Formula; System; Method; Remark; NQCC C_Q for ¹⁷O [MHz]
amorphous InGaZnO4; "O atom (bonded to 2 In and 1 Ga; to 3 In and 1 Ga without the defect; 2.89 Å from the defect) at an O vacancy holding one H (charge -1; as H on metal; the missing O was bonded to 1 In, 2 Ga and 1 Zn; nearest metals Ga at 2.0 Å, Zn at 2.0 Å, Ga at 2.2 Å, In at 2.4 Å and Zn at 3.3 Å)"; LAK on r2SCAN geometries; "such values missed their lab check; a learned potential made the glass; it may ionize in a larger cell; metals trap two of the electrons, and in HSE06 such forms are almost never as stable as charge +1"; -4.73